LC-ωPBE-D3(BJ)/SMD//B3LYP-D4 predicts that acidic Si–O hydrolysis (cluster: SiF3-OSi(OH)3, model for: SiO2, etchant: aq. H3O⁺) (1 further explicit water, [etchant] = 1 M, associative path, not the lowest found) (remark: this method missed its lab check; with so few waters the barrier may be far off) has an overall free-energy barrier ΔG‡ (25 °C, largest climb from the reactants or any earlier minimum) of 106.4 kJ/mol.